First-principles data

Formula	Case	Theory	Remark	ΔHr at 298 K [eV]
reaction Ru(Me-amd)2(CO)2(g) + 1/2 SiH(CH3)3(g) → Ru(s) + 1/2 Si(CH3)3(N(C(CH3)(NCH3))(CH3))(g) + 2 CH3NHCHCH2(g) + 2 CO(g) + 1/2 N2(g)	Me-amd: N,N'-dimethylacetamidinate	ωB97M(2) with measured sublimation enthalpies	the same calculation in ωB97M-V missed its lab check	1.80